Simulation summary

Formula	Case	Theory	Bond length As-Cl [Å]
gaseous arsenic trichloride (AsCl3)	As atom (bonded to 3 Cl), gas phase, single molecule	r2SCAN+rVV10	2.18